DFT results

With rev-vdW-DF2 on r2SCAN+rVV10 geometries, we obtain for one S atom on substrate-free graphene with a hexagonal six-vacancy cluster and O_C substitutions at its 6 rim sites (at the transition state for passing through) a net spin moment of 2 μB. Calculations on free-standing ML 2H-MoTe2 containing a same-plane V_TeV_Te divacancy with HSE06 (remark: the spin is unsure; may be a broken-symmetry spin state; such sites, shapes and spins missed their lab check) yield a net spin moment (charge -1) of 3 μB. Calculations on Cl_Se in free-standing monolayer 2H-WSe2 under 4% biaxial tensile strain with HSE06 (remark: such sites, shapes and spins missed their lab check) yield a net spin moment (charge +1) of 0.0 μB, a distance from the Cl atom to its nearest neighbour, W (charge +1) of 2.50 Å and a Bader charge of the Cl atom (charge +1) of -0.59 e. With HSE06, we obtain for a Zn vacancy with extra H near the interface of a-Al2O3 deposited on a-InGaZn4O7 (2.4 Å into the amorphous InGaZn4O7 from interface 1) (remark: one site in one model) a net spin moment (charge state -1) of 0.00 μB, a length of the H atom's shortest bond, to O (charge state -1) of 0.971 Å and an intrinsic atomic orbital (IAO) charge of the H atom (charge state -1) of 0.37 e. With HSE06, we obtain for near-interfacial V_O defect containing 2 added F atoms, a-HfO2 on a-In2O3 (0.6 Å into the amorphous In2O3 from interface 1) (remark: one site in one model) a net spin moment (charge state +1) of 1 μB and a largest Hirshfeld spin of one atom, on O (charge state +1) of 0.70 μB. Calculations on missing O atom near the interface of amorphous Al2O3 with amorphous InGaZnO4 (4.2 Å into the amorphous Al2O3 from interface 2, at a site bonded to 3 Al) with HSE06 (remark: one site in one model) yield a net spin moment (charge state +1) of 1 μB, a shortest distance across the vacancy, Al-Al (charge state +1) of 2.99 Å and a largest Hirshfeld spin of one atom, on Al (charge state +1) of 0.45 μB. Calculations on an undercoordinated Si site (one dangling bond, three bonds to O) occupied by Sb instead of Si near the interface of SiO2 on {0001}-oriented 4H-SiC (4.6 Å into the amorphous SiO2 from interface 1, the Si face, (0001), of 4H-SiC against SiO2) with HSE06 (remark: one site in one model) yield a net spin moment (charge state 0) of 0.00 μB, a length of the Sb atom's shortest bond, to O (charge state 0) of 1.936 Å and an intrinsic atomic orbital (IAO) charge of the Sb atom (charge state 0) of 1.55 e. Calculations on an O vacancy with 2 La in place of 2 Hf beside it near the interface of monoclinic HfO2(001) on amorphous SiO2 (0.7 Å into the monoclinic HfO2 from interface 1) with HSE06 (remark: one site in one model) yield a net spin moment (charge state -1) of 1 μB and a largest Hirshfeld spin of one atom, on La (charge state -1) of 0.39 μB.